La3NiZn3 (space group Cmcm) by r2SCAN (remark: the magnetic order is undecided) => magnetization M 0.03 μB per atom
rhombohedral Dy2Fe14Al3 (space group #166) by r2SCAN (remark: 4f moments left out) => magnetization M 1.79 μB per atom
monoclinic BaSr2I6 (space group #15) by r2SCAN+rVV10 => magnetization M 0.00 μB per atom
tetragonal RbFe2As2 (space group #139) by r2SCAN => magnetization M 0.00 μB per atom
hexagonal Ni2MnTe3 (space group #194) by rev-vdW-DF2 => magnetization M 0.00 μB per atom
orthorhombic K2ZrO3 (space group #62) by r2SCAN => magnetization M 0.00 μB per atom
triclinic K2SrTaNb5Cl18 (space group #1) by HSE06 => magnetization M 0.00 μB per atom
monoclinic Ba2CuO2I (space group #11) by r2SCAN+rVV10 => magnetization M 0.00 μB per atom